DFT results

With vdW-DF-C09, we obtain for AuCo3In4 (space group P3m1) (remark: doubtful: it includes the strain energy of another functional's geometry) a heat of formation of 0.3 eV atom⁻¹.

Calculations on NaScTi2O6 (space group I-42m) with SevenNet-l3i5 (machine-learned potential) yield a heat of formation of -2.9 eV atom⁻¹.